Simulation summary

AM05 gives WGeO₄ (space group Cmmm) a formation energy of -1.65 eV per atom.

LDA predicts that TiZrSi₂O₈ (space group I4̄m2) (remark: doubtful: it includes the strain energy of another functional's geometry) has a formation energy of -3.38 eV per atom.

GGA-PBE predicts that RhCo (space group P6̄m2) has a formation energy of 0.05 eV per atom.

PET-OMAD-S (machine-learned potential) gives ordered TiS₀.₅Se₁.₅ (space group P3̄m1) (P-3m1 order with 12% unlike pairs) (remark: doubtful: it includes the strain energy of another functional's geometry) a formation energy of -1.20 eV per atom.

GGA-PBE predicts that ordered TiSi₀.₆₂₅Ge₀.₃₇₅ (space group Pm) (remark: doubtful: it includes the strain energy of another functional's geometry) has a formation energy of -0.50 eV per atom.

GGA-PBE predicts that Sr₂BiNbO₆ (space group P4/mmm) has a formation energy of -2.25 eV per atom.

SevenNet-0 (machine-learned potential) gives Ba₂CeWS₆ (space group P4/mmm) a formation energy of -1.38 eV per atom.

GGA-PBEsol gives Co₂Pt₂SnSb (space group R3m) a formation energy of 0.01 eV per atom.

r²SCAN predicts that WZrS₄ (space group P3̄m1) (remark: doubtful: it includes the strain energy of another functional's geometry) has a formation energy of -1.16 eV per atom.

MACE-MPA-0 (machine-learned potential) gives InAl₂BN₄ (space group P3m1) a formation energy of -0.61 eV per atom.

MACE-MPA-0 (machine-learned potential) gives BaSc₂Si₂O₈ (space group P3̄c1) a formation energy of -3.29 eV per atom.

GGA-PBEsol gives Ti₂Nb₂Si₃Ge (space group Pmm2) a formation energy of -0.48 eV per atom.

PBE+D3(BJ) gives a 2D sheet of BP a formation energy of 0.11 eV per atom.

AM05 gives TaNbC2 (space group P4/mmm) a formation energy of -0.67 eV per atom.

PW91 predicts that ordered W₀.₅Mo₀.₅O₃ (space group P2₁) has a formation energy of -2.09 eV per atom.

LDA predicts that HfRuN₂ (space group P6̄m2) has a formation energy of -0.56 eV per atom.

PET-OMat-S (machine-learned potential) gives Mn₃Co₂RuGe₆ (space group Cmmm) a formation energy of -0.17 eV per atom.

rev-vdW-DF2 predicts that Ga₈Te₂Se₃S₃ (space group Cm) has a formation energy of -0.54 eV per atom.

GGA-PBE gives Sc₂BiAlO₆ (space group R3) a formation energy of -2.69 eV per atom.

r²SCAN+rVV10 predicts that ordered Sn₀.₂Si₀.₃Ge₀.₅ (space group R3m) (remark: doubtful: it includes the strain energy of another functional's geometry) has a formation energy of 0.09 eV per atom.

GGA-PBE gives BaCd₂S₃ (space group Cmmm) (remark: doubtful: it includes the strain energy of another functional's geometry) a formation energy of -0.88 eV per atom.

optB88-vdW gives ordered ZrSi₀.₅Ge₀.₅ (space group C2/m) a formation energy of -0.56 eV per atom.

LDA gives SiC (space group P6̄m2) a formation energy of 0.99 eV per atom. Experimentally, SiC (β, cubic, F-43m) has a formation enthalpy of -65.3 kJ/mol (298 K).

r²SCAN gives Ca₂Mg₂OF₆ (space group Pmmn) (remark: doubtful: it includes the strain energy of another functional's geometry) a formation energy of -3.80 eV per atom.